Computed values

1. V2ZrCaO8 in I-4m2, No. 119: mBJ calculated E_gap 3.38 eV
2. Ag5Cu in Amm2, (010) surface, 8.4 Å film: HSE12 calculated E_gap 0.00 eV